Relaxed structures from a DFT study of Bi on Al's site in Al2SbAs (P-4m2)

They can include metastable forms and reference structures, such as a clean host or a free molecule. Learned potentials proposed many of the starting structures, and made any amorphous part.

A periodic cell (Al23As12BiSb12, charge +2), relaxed in r2SCAN+rVV10:
48
Lattice="-4.1789 -8.3578 -5.9181 4.1789 -8.3578 5.9181 -8.3578 4.1789 5.9181" pbc="T T T"
As -6.452 -6.266 -2.811
Al -2.168 -12.568 -1.658
Al -2.081 -8.431 -1.551
Al -6.268 -4.105 -1.553
Al -6.263 -8.433 -1.55
Al -2.09 -4.112 -1.543
Sb -4.183 -12.529 0.006
Sb -4.168 -8.348 0.016
Sb -8.377 -4.195 0.016
Sb -4.179 -4.183 0.024
Bi -0.004 -14.631 1.553
Al -4.181 -10.442 1.588
Al -8.333 -6.288 1.594
Al -4.169 -6.268 1.609
Al -0.028 -6.271 1.59
Al -8.277 -2.084 1.567
Al -4.173 -2.092 1.602
Al -0.019 -10.386 1.656
Al -0.001 -2.146 1.653
As -6.276 -10.44 2.927
As -10.422 -6.279 2.95
As -2.112 -10.43 2.968
As -6.259 -6.257 2.954
As -2.089 -6.269 2.964
As -6.245 -2.088 2.974
As -2.093 -2.105 2.963
As -10.263 -2.093 3.104
Al -6.205 -12.519 4.25
Al -6.194 -8.362 4.262
Al -2.094 -8.342 4.322
Al 2.003 -8.334 4.26
Al -6.247 -4.179 4.311
Al -2.087 -4.192 4.318
Al -6.263 0 4.312
Sb -8.363 -8.148 5.771
Sb -8.364 3.965 5.761
Sb -4.176 -8.351 5.926
Sb -0.01 -8.369 5.929
Sb -8.323 -4.174 5.918
Sb -4.171 -4.178 5.909
Sb -8.333 -0.004 5.924
Sb -4.191 0 5.918
Al -4.189 -6.254 7.494
Al -0.078 -6.269 7.478
Al -4.183 -2.098 7.487
As -6.275 -2.093 8.83
As -6.264 -6.265 8.872
As -2.124 -6.277 8.877

A periodic cell (Al23As12BiSb12), relaxed in r2SCAN+rVV10:
48
Lattice="-4.1789 -8.3578 -5.9181 4.1789 -8.3578 5.9181 -8.3578 4.1789 5.9181" pbc="T T T"
Bi -4.172 -6.263 -4.138
As -6.696 -6.264 -2.799
Al -2.133 -12.52 -1.638
Al -6.348 -8.364 -1.572
Al -6.361 -4.153 -1.582
Al -2.007 -8.333 -1.534
Al -2.022 -4.14 -1.528
Sb -4.188 -8.312 -0.052
Sb -4.199 -4.18 -0.054
Sb -8.386 -8.352 0.064
Sb -8.389 -4.123 0.061
Al -4.203 -10.413 1.54
Al -0.03 -10.465 1.629
Al -0.012 -6.257 1.598
Al -8.338 -6.238 1.616
Al -4.182 -6.242 1.571
Al -4.099 -2.095 1.56
Al -8.176 -2.04 1.622
Al 0.059 -2.046 1.637
As -6.27 -10.434 2.93
As -2.142 -10.446 2.938
As -2.101 -6.254 2.944
As 2.035 -10.467 2.971
As 2.068 -6.259 2.959
As -10.413 -6.21 2.992
As -6.242 -6.241 2.962
As -6.118 -2.075 2.973
As -2.047 -2.068 2.95
As -10.02 -2.052 3.174
Al -6.231 -12.518 4.282
Al -6.217 -8.354 4.281
Al -2.105 -8.351 4.289
Al 2.03 -8.348 4.279
Al -6.241 -4.158 4.326
Al -2.088 -4.162 4.298
Al -6.256 0.012 4.327
Sb -8.355 -8.241 5.794
Sb -0.025 -8.355 5.901
Sb -4.166 -8.341 5.922
Sb -4.161 -4.168 5.926
Sb -0.014 -4.175 5.91
Sb -8.3 -4.197 5.979
Sb -8.308 0.042 5.984
Al -4.265 -6.254 7.513
Al -0.188 -6.271 7.481
Al -4.206 -2.095 7.532
As -2.208 -6.267 8.882
Sb -4.187 -4.282 11.707

A periodic cell (Al23As12BiSb12, charge +1, atomic moments summing to 0.5 μB), relaxed in r2SCAN+rVV10:
48
Lattice="-4.1789 -8.3578 -5.9181 4.1789 -8.3578 5.9181 -8.3578 4.1789 5.9181" pbc="T T T"
As -6.597 -6.253 -2.792
Al -2.138 -12.538 -1.635
Al -6.31 -8.395 -1.561
Al -6.326 -4.111 -1.563
Al -2.034 -8.384 -1.532
Al -2.053 -4.113 -1.524
Sb -8.377 -8.352 0.039
Sb -4.179 -8.325 -0.022
Sb -4.195 -4.17 -0.017
Sb -8.39 -4.149 0.048
Al -4.198 -10.421 1.562
Al -0.023 -10.424 1.644
Al -8.334 -6.257 1.612
Al -0.014 -6.255 1.6
Al -4.178 -6.247 1.585
Al -8.22 -2.054 1.6
Al -4.136 -2.084 1.578
Al 0.036 -2.083 1.645
Bi 0.003 -14.617 1.692
As -6.274 -10.428 2.935
As -2.098 -6.253 2.948
As 2.077 -6.258 2.949
As -2.131 -10.426 2.95
As 2.062 -10.446 2.972
As -10.415 -6.242 2.978
As -6.247 -6.244 2.96
As -6.177 -2.075 2.98
As -2.068 -2.08 2.952
As -10.124 -2.066 3.16
Al -6.227 -12.506 4.276
Al -6.21 -8.351 4.279
Al -2.107 -8.335 4.302
Al 2.021 -8.332 4.282
Al -6.241 -4.165 4.322
Al -2.089 -4.17 4.303
Al -6.258 0.014 4.324
Sb -8.353 -8.196 5.794
Sb -0.025 -8.351 5.912
Sb -4.172 -8.338 5.93
Sb -4.162 -4.168 5.921
Sb -0.011 -4.167 5.914
Sb -8.304 -4.178 5.959
Sb -8.316 0.026 5.962
Al -0.148 -6.262 7.479
Al -4.232 -6.246 7.513
Al -4.197 -2.091 7.518
As -2.171 -6.261 8.889
Sb -4.187 -4.318 11.706

A periodic cell (Al47As24BiSb24, charge +2), relaxed in r2SCAN+rVV10:
96
Lattice="0 8.3578 11.8363 8.3578 -12.5367 0 8.3578 12.5367 0" pbc="T T T"
Sb 4.173 -4.179 0.002
Sb 12.53 -4.179 0.003
Sb 4.185 -0.011 0.009
Sb 8.354 -0.003 -0.001
Sb 12.523 -0.009 0.01
Sb 4.183 4.189 0.007
Sb 8.351 4.183 -0.001
Sb 12.519 4.188 0.006
Bi 8.354 -10.446 1.524
Al 4.186 -2.101 1.6
Al 8.353 -2.085 1.602
Al 12.52 -2.1 1.601
Al 4.253 2.09 1.57
Al 8.353 2.09 1.589
Al 12.453 2.091 1.57
Al 4.187 6.278 1.599
Al 8.352 6.264 1.603
Al 12.517 6.278 1.598
Al 8.351 -6.181 1.671
Al 8.353 10.357 1.673
As 6.245 -6.249 2.968
As 10.457 -6.25 2.968
As 6.266 -2.088 2.961
As 10.439 -2.089 2.962
As 6.288 2.087 2.977
As 10.418 2.088 2.978
As 6.266 6.266 2.962
As 10.438 6.265 2.961
As 6.247 10.427 2.971
As 10.459 10.425 2.971
As 2.257 2.088 3.11
As 14.45 2.087 3.107
Al 6.257 -4.16 4.337
Al 10.443 -4.162 4.338
Al 6.273 -0.008 4.322
Al 10.432 -0.008 4.323
Al 6.279 4.184 4.321
Al 10.428 4.184 4.321
Al 6.265 8.338 4.34
Al 10.436 8.336 4.34
Al 2.093 4.256 4.38
Al 14.613 4.255 4.378
Al 6.255 12.458 4.385
Al 10.452 12.456 4.384
Sb 8.35 -4.181 5.917
Sb 4.202 0.002 5.934
Sb 8.353 -0.003 5.921
Sb 12.505 0.001 5.935
Sb 4.202 4.174 5.926
Sb 8.354 4.185 5.924
Sb 12.507 4.176 5.926
Sb 4.174 8.351 5.922
Sb 8.351 8.353 5.928
Sb 12.526 8.351 5.922
Sb 8.355 12.536 5.94
Sb 8.353 16.71 5.935
Al 8.353 -6.259 7.513
Al 8.352 -2.092 7.5
Al 4.163 2.092 7.521
Al 8.353 2.089 7.502
Al 12.545 2.093 7.521
Al 4.19 6.268 7.517
Al 8.353 6.268 7.522
Al 12.516 6.269 7.517
Al 4.191 10.436 7.515
Al 8.351 10.435 7.524
Al 12.512 10.437 7.513
Al 8.354 14.625 7.532
As 6.262 -2.092 8.86
As 10.441 -2.092 8.862
As 6.263 2.104 8.865
As 10.443 2.103 8.864
As 14.617 6.25 8.863
As 2.089 6.251 8.864
As 6.267 6.268 8.883
As 10.438 6.268 8.884
As 6.265 10.446 8.886
As 10.438 10.446 8.883
As 6.266 14.626 8.883
As 10.44 14.626 8.884
Al 6.184 0 10.184
Al 10.515 0.002 10.186
Al 2.094 4.174 10.243
Al 6.253 4.183 10.243
Al 10.45 4.183 10.242
Al 14.611 4.174 10.244
Al 2.159 8.353 10.187
Al 6.27 8.356 10.239
Al 10.437 8.357 10.238
Al 14.543 8.352 10.185
Al 6.268 12.535 10.239
Al 10.432 12.534 10.237
Sb 8.35 0.26 11.687
Sb 8.351 20.631 11.688
Sb 8.353 4.192 11.822
Sb 8.354 16.7 11.821

A periodic cell (Al47As24BiSb24), relaxed in r2SCAN+rVV10 with forces of up to 0.12 eV/Å left:
96
Lattice="0 8.3578 11.8363 8.3578 -12.5367 0 8.3578 12.5367 0" pbc="T T T"
Sb 4.182 -4.172 0
Sb 8.362 -4.167 0.013
Sb 8.362 0.014 0.013
Sb 8.366 8.347 0.001
Al 8.363 -6.257 1.609
Al 4.193 -2.083 1.595
Al 8.366 -2.073 1.603
Al 12.539 -2.086 1.593
Al 4.332 2.094 1.588
Al 8.364 2.101 1.594
Al 12.396 2.091 1.584
Al 4.19 6.269 1.587
Al 8.363 6.255 1.589
Al 12.535 6.27 1.587
Al 8.366 10.428 1.617
Bi 8.361 -10.455 1.752
As 6.264 -6.27 2.956
As 10.461 -6.269 2.957
As 6.276 -2.087 2.964
As 10.455 -2.085 2.965
As 6.348 2.089 2.98
As 10.38 2.091 2.978
As 6.275 6.269 2.955
As 10.449 6.272 2.954
As 6.266 10.457 2.964
As 10.463 10.459 2.963
As 2.495 2.096 3.148
As 14.23 2.094 3.147
Al 6.27 -4.18 4.323
Al 10.456 -4.178 4.323
Al 6.285 -0.002 4.334
Al 10.446 0 4.334
Al 6.288 4.183 4.325
Al 10.436 4.185 4.321
Al 6.275 8.359 4.32
Al 10.453 8.362 4.32
Al 2.168 -0.013 4.365
Al 14.563 -0.015 4.362
Al 2.164 4.208 4.358
Al 14.562 4.206 4.357
Sb 8.363 -8.366 5.871
Sb 8.363 -4.181 5.914
Sb 8.366 -0.006 5.936
Sb 8.364 4.189 5.932
Sb 12.495 4.207 5.95
Sb 4.189 8.354 5.918
Sb 8.365 8.364 5.914
Sb 12.539 8.353 5.92
Sb 8.366 12.56 5.875
Sb 4.227 -0.017 5.97
Sb 12.506 -0.024 5.97
Sb 4.228 4.209 5.952
Al 8.363 -6.282 7.492
Al 8.363 -2.099 7.517
Al 4.182 2.106 7.514
Al 8.366 2.093 7.52
Al 12.548 2.103 7.51
Al 4.218 6.279 7.533
Al 8.363 6.279 7.52
Al 12.508 6.277 7.531
Al 4.177 10.425 7.537
Al 12.549 10.429 7.533
Al 8.365 10.469 7.489
Al 8.364 14.636 7.494
As 6.277 -2.107 8.882
As 10.447 -2.107 8.883
As 6.266 2.103 8.873
As 10.465 2.104 8.873
As 2.105 6.257 8.853
As 6.29 6.283 8.898
As 10.435 6.282 8.897
As 14.619 6.258 8.851
As 10.444 10.449 8.872
As 6.283 10.451 8.871
As 6.281 14.638 8.866
As 10.445 14.636 8.866
Al 6.231 -0.001 10.207
Al 10.494 -0.001 10.206
Al 2.096 4.183 10.235
Al 6.274 4.185 10.248
Al 10.45 4.184 10.248
Al 14.632 4.185 10.235
Al 2.128 8.34 10.213
Al 14.596 8.34 10.213
Al 6.288 8.369 10.246
Al 10.435 8.367 10.247
Al 6.28 12.549 10.221
Al 10.446 12.547 10.222
Sb 8.362 0.119 11.711
Sb 8.363 20.759 11.721
Sb 12.546 4.183 11.833
Sb 4.195 8.364 11.835
Sb 12.53 8.36 11.832
Sb 4.202 12.535 11.827
Sb 8.363 12.536 11.819
Sb 12.526 12.535 11.828

A periodic cell (Al47As24BiSb24, charge +1, atomic moments summing to 0.5 μB), relaxed in r2SCAN+rVV10:
96
Lattice="0 8.3578 11.8363 8.3578 -12.5367 0 8.3578 12.5367 0" pbc="T T T"
Sb 4.181 -4.175 0.001
Sb 8.361 -4.166 0.001
Sb 12.54 -4.177 0
Sb 4.191 -0.002 0.003
Sb 8.359 0.006 0.007
Sb 12.528 -0.003 0.002
Sb 4.196 4.184 -0.001
Al 8.36 -6.225 1.633
Al 4.193 -2.091 1.597
Al 8.363 -2.079 1.601
Al 12.532 -2.092 1.596
Al 4.306 2.092 1.577
Al 8.361 2.096 1.591
Al 12.416 2.091 1.575
Al 4.192 6.274 1.593
Al 8.36 6.258 1.594
Al 12.528 6.274 1.591
Al 8.362 10.397 1.638
Bi 8.36 -10.45 1.662
As 6.257 -6.262 2.959
As 10.461 -6.261 2.96
As 6.275 -2.088 2.962
As 10.45 -2.088 2.963
As 6.325 2.089 2.982
As 10.397 2.089 2.982
As 6.274 6.267 2.957
As 10.445 6.268 2.957
As 6.26 10.443 2.965
As 10.463 10.442 2.964
As 2.403 2.092 3.14
As 14.318 2.092 3.136
Al 6.267 -4.172 4.328
Al 10.451 -4.171 4.329
Al 6.283 -0.007 4.328
Al 10.44 -0.006 4.329
Al 6.288 4.186 4.324
Al 10.431 4.186 4.323
Al 6.274 8.349 4.328
Al 10.447 8.349 4.329
Al 2.136 -0.052 4.378
Al 14.588 -0.051 4.376
Al 2.134 4.236 4.374
Al 14.585 4.235 4.372
Sb 8.359 -4.18 5.915
Sb 8.362 -0.004 5.929
Sb 0.002 4.171 5.902
Sb 4.222 4.192 5.941
Sb 8.361 4.186 5.931
Sb 12.498 4.192 5.939
Sb 4.185 8.352 5.917
Sb 8.36 8.358 5.921
Sb 12.536 8.351 5.919
Sb 8.362 12.548 5.906
Sb 4.22 -0.009 5.954
Sb 12.505 -0.012 5.954
Al 8.36 -6.27 7.502
Al 8.36 -2.095 7.509
Al 4.177 2.099 7.518
Al 8.362 2.091 7.513
Al 12.549 2.099 7.517
Al 4.207 6.275 7.526
Al 8.36 6.274 7.522
Al 12.514 6.273 7.526
Al 4.187 10.429 7.524
Al 12.534 10.431 7.523
Al 8.361 10.452 7.506
Al 8.361 14.631 7.512
As 6.272 -2.101 8.871
As 10.448 -2.099 8.871
As 6.267 2.103 8.87
As 10.457 2.103 8.87
As 2.099 6.254 8.858
As 6.28 6.275 8.892
As 10.438 6.275 8.891
As 14.62 6.255 8.858
As 6.277 10.448 8.877
As 10.444 10.448 8.877
As 6.277 14.633 8.875
As 10.445 14.632 8.873
Al 6.211 -0.002 10.194
Al 10.508 -0.001 10.196
Al 2.098 4.179 10.239
Al 6.268 4.184 10.247
Al 10.452 4.183 10.246
Al 14.624 4.181 10.241
Al 2.146 8.348 10.199
Al 14.574 8.347 10.201
Al 6.281 8.363 10.243
Al 10.436 8.362 10.242
Al 6.278 12.542 10.229
Al 10.443 12.542 10.228
Sb 8.359 0.176 11.698
Sb 8.362 20.707 11.705
Sb 8.361 12.537 11.826
Sb 12.525 12.541 11.834
Sb 8.362 16.701 11.829

A periodic cell (Al23As12BiSb12, charge +2), relaxed in HSE06 with forces of up to 0.12 eV/Å left:
48
Lattice="-4.1789 -8.3578 -5.9181 4.1789 -8.3578 5.9181 -8.3578 4.1789 5.9181" pbc="T T T"
As -6.428 -6.267 -2.828
Al -2.166 -12.564 -1.649
Al -6.266 -8.43 -1.545
Al -2.082 -8.429 -1.547
Al -6.268 -4.107 -1.548
Al -2.093 -4.112 -1.542
Sb -4.184 -12.53 0.005
Sb -4.171 -8.35 0.012
Sb -8.374 -4.188 0.016
Sb -4.18 -4.18 0.02
Bi -0.002 -14.627 1.556
Al -4.18 -10.442 1.584
Al -0.021 -10.387 1.645
Al -8.337 -6.284 1.589
Al -4.168 -6.266 1.601
Al -0.023 -6.271 1.59
Al -8.282 -2.084 1.564
Al -4.17 -2.091 1.598
Al -0.001 -2.148 1.643
As -6.275 -10.442 2.932
As -2.109 -10.433 2.967
As -10.428 -6.277 2.95
As -6.259 -6.259 2.95
As -2.088 -6.27 2.962
As -6.246 -2.09 2.971
As -2.088 -2.102 2.963
As -10.287 -2.092 3.089
Al -6.205 -12.521 4.259
Al -6.195 -8.362 4.266
Al -2.095 -8.343 4.325
Al 2.004 -8.338 4.267
Al -6.247 -4.181 4.315
Al -2.088 -4.192 4.321
Al -6.261 -0.001 4.314
Sb -8.361 -8.171 5.784
Sb -8.366 3.991 5.779
Sb -4.178 -8.352 5.927
Sb -0.01 -8.368 5.928
Sb -8.328 -4.172 5.918
Sb -4.17 -4.179 5.91
Sb -8.337 -0.009 5.92
Sb -4.191 -0.001 5.922
Al -4.189 -6.254 7.493
Al -0.072 -6.269 7.471
Al -4.184 -2.098 7.487
As -6.273 -2.093 8.843
As -6.269 -6.267 8.87
As -2.117 -6.276 8.875

A periodic cell (Al23As12BiSb12, charge +1, net moment 1 μB), relaxed in HSE06:
48
Lattice="-4.1789 -8.3578 -5.9181 4.1789 -8.3578 5.9181 -8.3578 4.1789 5.9181" pbc="T T T"
As -6.586 -6.253 -2.8
Al -2.144 -12.535 -1.633
Al -6.308 -8.39 -1.553
Al -6.321 -4.115 -1.555
Al -2.039 -8.382 -1.53
Al -2.055 -4.116 -1.526
Sb -8.377 -8.349 0.039
Sb -4.18 -8.323 -0.018
Sb -8.387 -4.15 0.045
Sb -4.19 -4.173 -0.015
Al -4.195 -10.421 1.562
Al -0.023 -10.419 1.637
Al -8.336 -6.255 1.606
Al -0.014 -6.258 1.601
Al -4.175 -6.247 1.583
Al -8.225 -2.055 1.595
Al -4.141 -2.084 1.579
Al 0.029 -2.088 1.637
Bi 0 -14.615 1.691
As -6.273 -10.429 2.937
As -2.127 -10.43 2.953
As 2.064 -10.448 2.966
As -2.097 -6.252 2.953
As 2.08 -6.259 2.951
As -10.421 -6.239 2.973
As -6.247 -6.244 2.957
As -6.184 -2.075 2.98
As -2.071 -2.075 2.955
As -10.133 -2.067 3.149
Al -6.224 -12.509 4.279
Al -6.209 -8.349 4.282
Al -2.103 -8.336 4.308
Al 2.018 -8.336 4.286
Al -6.239 -4.166 4.327
Al -2.09 -4.167 4.311
Al -6.258 0.014 4.331
Sb -8.357 -8.207 5.8
Sb -0.024 -8.353 5.917
Sb -4.171 -8.339 5.928
Sb -4.163 -4.166 5.923
Sb -0.013 -4.163 5.915
Sb -8.308 -4.174 5.953
Sb -8.322 0.02 5.959
Al -0.14 -6.259 7.473
Al -4.224 -6.247 7.507
Al -4.195 -2.09 7.512
As -2.161 -6.263 8.886
Sb -4.187 -4.305 11.712

A periodic cell (Al23As12BiSb12), relaxed in HSE06:
48
Lattice="-4.1789 -8.3578 -5.9181 4.1789 -8.3578 5.9181 -8.3578 4.1789 5.9181" pbc="T T T"
As -6.69 -6.259 -2.812
Al -2.129 -12.52 -1.629
Al -6.346 -8.354 -1.571
Al -6.36 -4.157 -1.577
Al -2.003 -8.334 -1.535
Al -2.018 -4.146 -1.53
Sb -4.184 -8.317 -0.051
Sb -4.192 -4.176 -0.053
Sb -8.382 -8.353 0.062
Sb -8.388 -4.126 0.06
Sb 0.046 -4.143 0.065
Al -4.202 -10.418 1.539
Al -0.028 -10.458 1.623
Al -0.007 -6.256 1.598
Al -8.339 -6.24 1.611
Al -4.18 -6.243 1.563
Al -4.106 -2.091 1.56
Al 0.054 -2.052 1.628
Al -8.181 -2.044 1.62
Bi 0.002 -14.62 1.77
As -6.27 -10.433 2.935
As -2.138 -10.447 2.94
As -2.1 -6.253 2.942
As 2.038 -10.467 2.972
As 2.074 -6.261 2.967
As -10.418 -6.213 2.988
As -6.24 -6.242 2.957
As -6.125 -2.075 2.975
As -2.05 -2.063 2.95
As -10.023 -2.054 3.166
Al -6.233 -12.517 4.289
Al -6.223 -8.351 4.288
Al 2.032 -8.35 4.29
Al -2.107 -8.348 4.293
Al -6.241 -4.161 4.33
Al -2.091 -4.16 4.3
Al -6.256 0.013 4.334
Sb -8.357 -8.249 5.805
Sb -0.029 -8.353 5.9
Sb -4.169 -8.344 5.922
Sb -4.163 -4.168 5.928
Sb -0.018 -4.174 5.905
Sb -8.302 -4.189 5.977
Al -4.261 -6.256 7.511
Al -0.188 -6.269 7.477
Al -4.205 -2.092 7.527
As -2.204 -6.267 8.883
Sb -4.187 -4.271 11.715

A periodic cell (Al23As12BiSb12, charge +2), relaxed in DD-RSH-CAM with forces of up to 0.11 eV/Å left:
48
Lattice="-4.1789 -8.3578 -5.9181 4.1789 -8.3578 5.9181 -8.3578 4.1789 5.9181" pbc="T T T"
As -6.43 -6.267 -2.825
Al -2.166 -12.564 -1.65
Al -6.265 -8.43 -1.546
Al -2.081 -8.429 -1.548
Al -6.268 -4.107 -1.548
Al -2.093 -4.112 -1.543
Sb -4.183 -12.53 0.006
Sb -4.17 -8.349 0.013
Sb -8.375 -4.189 0.016
Sb -4.18 -4.181 0.02
Bi -0.003 -14.627 1.554
Al -4.18 -10.442 1.584
Al -0.021 -10.387 1.647
Al -8.337 -6.284 1.59
Al -4.168 -6.266 1.603
Al -0.023 -6.271 1.59
Al -8.283 -2.084 1.565
Al -4.17 -2.091 1.599
Al -0.001 -2.147 1.645
As -6.275 -10.442 2.932
As -2.11 -10.433 2.968
As -10.427 -6.278 2.95
As -6.259 -6.26 2.951
As -2.088 -6.271 2.962
As -6.246 -2.09 2.971
As -2.089 -2.103 2.964
As -10.286 -2.092 3.091
Al -6.205 -12.52 4.258
Al -6.195 -8.363 4.265
Al -2.094 -8.343 4.324
Al 2.004 -8.338 4.267
Al -6.247 -4.181 4.314
Al -2.087 -4.192 4.32
Al -6.261 -0.001 4.313
Sb -8.361 -8.167 5.782
Sb -8.366 3.987 5.777
Sb -4.177 -8.352 5.927
Sb -0.01 -8.368 5.928
Sb -8.327 -4.172 5.917
Sb -4.17 -4.179 5.909
Sb -8.336 -0.008 5.92
Sb -4.191 -0.001 5.921
Al -4.19 -6.254 7.494
Al -0.072 -6.269 7.472
Al -4.184 -2.098 7.487
As -6.273 -2.093 8.841
As -6.269 -6.267 8.87
As -2.118 -6.275 8.875

A periodic cell (Al23As12BiSb12, charge +1, net moment 1 μB), relaxed in DD-RSH-CAM:
48
Lattice="-4.1789 -8.3578 -5.9181 4.1789 -8.3578 5.9181 -8.3578 4.1789 5.9181" pbc="T T T"
As -6.592 -6.253 -2.798
Al -2.144 -12.536 -1.634
Al -6.308 -8.39 -1.554
Al -6.321 -4.115 -1.557
Al -2.039 -8.382 -1.531
Al -2.055 -4.116 -1.527
Sb -8.377 -8.348 0.039
Sb -4.18 -8.323 -0.019
Sb -8.388 -4.151 0.046
Sb -4.191 -4.173 -0.016
Al -4.195 -10.421 1.562
Al -0.024 -10.42 1.638
Al -8.336 -6.255 1.607
Al -0.015 -6.258 1.601
Al -4.176 -6.247 1.584
Al -8.223 -2.055 1.595
Al -4.139 -2.084 1.579
Al 0.03 -2.087 1.639
Bi -0.001 -14.616 1.695
As -6.273 -10.429 2.936
As 2.08 -6.259 2.95
As -2.128 -10.43 2.953
As 2.063 -10.447 2.967
As -2.097 -6.252 2.953
As -10.42 -6.24 2.974
As -6.247 -6.244 2.958
As -6.182 -2.075 2.98
As -2.07 -2.075 2.955
As -10.128 -2.067 3.151
Al -6.223 -12.509 4.278
Al -6.208 -8.35 4.281
Al -2.103 -8.336 4.307
Al 2.018 -8.336 4.285
Al -6.238 -4.166 4.326
Al -2.089 -4.167 4.31
Al -6.257 0.014 4.329
Sb -8.357 -8.205 5.799
Sb -0.024 -8.353 5.917
Sb -4.171 -8.338 5.928
Sb -4.162 -4.167 5.923
Sb -0.012 -4.163 5.915
Sb -8.307 -4.175 5.953
Sb -8.321 0.021 5.959
Al -0.143 -6.259 7.473
Al -4.226 -6.247 7.508
Al -4.195 -2.09 7.512
As -2.163 -6.263 8.887
Sb -4.187 -4.307 11.71

A periodic cell (Al23As12BiSb12), relaxed in DD-RSH-CAM:
48
Lattice="-4.1789 -8.3578 -5.9181 4.1789 -8.3578 5.9181 -8.3578 4.1789 5.9181" pbc="T T T"
Bi -4.177 -6.263 -4.139
As -6.698 -6.259 -2.81
Al -2.13 -12.521 -1.63
Al -6.346 -8.355 -1.573
Al -6.36 -4.156 -1.578
Al -2.003 -8.334 -1.536
Al -2.019 -4.145 -1.53
Sb -4.185 -8.316 -0.052
Sb -4.193 -4.177 -0.054
Sb -8.382 -8.353 0.061
Sb -8.388 -4.126 0.06
Al -4.203 -10.417 1.539
Al -0.029 -10.46 1.625
Al -0.008 -6.256 1.598
Al -8.339 -6.24 1.612
Al -4.18 -6.242 1.563
Al -4.103 -2.092 1.559
Al 0.056 -2.05 1.63
Al -8.176 -2.044 1.618
As -6.271 -10.433 2.934
As -2.14 -10.447 2.94
As -2.101 -6.252 2.942
As 2.036 -10.466 2.973
As 2.073 -6.261 2.966
As -10.416 -6.213 2.989
As -6.24 -6.242 2.958
As -6.122 -2.076 2.975
As -2.049 -2.063 2.95
As -10.015 -2.054 3.168
Al -6.232 -12.517 4.288
Al -6.221 -8.352 4.287
Al -2.107 -8.348 4.292
Al 2.032 -8.35 4.289
Al -6.24 -4.16 4.329
Al -2.091 -4.16 4.299
Al -6.256 0.012 4.333
Sb -8.356 -8.25 5.805
Sb -0.029 -8.354 5.9
Sb -4.168 -8.343 5.922
Sb -4.162 -4.169 5.928
Sb -0.018 -4.175 5.905
Sb -8.302 -4.191 5.977
Sb -8.311 0.037 5.982
Al -4.263 -6.256 7.513
Al -0.193 -6.269 7.476
Al -4.206 -2.093 7.527
As -2.207 -6.266 8.884
Sb -4.186 -4.271 11.714
